DFT results

* Mg3Y4Ru2 (P2/m), (110) surface, 13.6 Å film: GGA-PBEsol calculated band gap 0.00 eV
* ZrNb2MoS8 (Pmm2): HSE06+D3(BJ) calculated band gap 0.00 eV